Ti3O3N2 (space group Cmcm, no. 63) was studied in r²SCAN, where its mean Bader basin volume (Ti) equals 7.2 Å³, its mean Bader basin volume (O) equals 14.0 Å³ and its mean Bader basin volume (N) equals 13.9 Å³. Within r²SCAN+rVV10, C2H2BrN3Zn (space group P21/c, no. 14) is found to have an elastic constant (C46) of -2.4 GPa. AgPd6Ge (space group P4/mmm, no. 123) was studied in r²SCAN, where its mean Bader basin volume (Pd) equals 15.4 Å³, its mean Bader basin volume (Ag) equals 15.3 Å³ and its mean Bader basin volume (Ge) equals 13.2 Å³. Ga4GeS7 (space group Pc, no. 7) was studied in r²SCAN, where its shear modulus equals 22.3 GPa, its Young's modulus equals 56.1 GPa, its Poisson ratio equals 0.26, its density equals 3.45 g/cm³, its hydrostatic bulk modulus equals 37.7 GPa and its universal anisotropy index equals 0.67.